Computed values

Calculations on Hf3TiN4 [Pm-3m] with GGA-PBE yield a density of states within about 0.4 eV of the Fermi level of 0.378 states/eV per atom.
With HSE06@PBE, we obtain for the (0 1 0) face of bismuth selenoiodide (BiSeI) [Pnma] (6.3 Å film) a theoretical band gap of 2.19 eV. Experimentally, bulk BiSeI (SbSI type, Pnma) has a band gap of 1.32 eV.
With PBE+D3(BJ), we obtain for a sheet of In₂SeS [Cm] (2 layers) a mean distance to the nearest neighbour of 2.573 Å, a height between the outermost atoms of 13.70 Å and a mean spacing of the layers of 8.215 Å.
With PBE+D3, we obtain for Ga₂₄SbTe₁₇Se₆ [P31m] a theoretical widest gap near the Fermi level of 0.249 eV and a theoretical gap between filled and empty levels of 0.000 eV.
With GGA-PBEsol, we obtain for V_I⁰ in a sheet of Li₄OI₂ (28-atom cell) a work function of 2.91 eV.
Calculations on YSc₂Al₃N₆ (yttrium scandium aluminum nitride) [P2/m] with LDA yield a theoretical band gap of 0.61 eV.
Calculations on Zr substituting for Ti (site 2 of 3) in Ba2SrTi3O9 [P4mm] (1 in 6) with optB86b-vdW (remark: doubtful: it includes the strain energy of another functional's geometry) yield a substitution energy of -0.80 eV.
Calculations on a (100) film of LaCoSi (lanthanum cobalt silicide) (about 8 Å thick (on the ordered crystal's own axes), with Sn for the outermost Si) with GGA-PBE yield a work function of 3.18 eV.